Simulation summary

formula & symmetry & method & formation enthalpy [eV/atom] \\
\hline
BeHF & C2/m & r2SCAN+rVV10 & -1.77 \\
NaRh2OsO6 & C2/m & r2SCAN & -1.10 \\
KNaF$_{2}$ & Fd$\bar{3}$m & PBEsol & -2.68 \\
LaPdTe & P63/mmc & PBE & -1.15 \\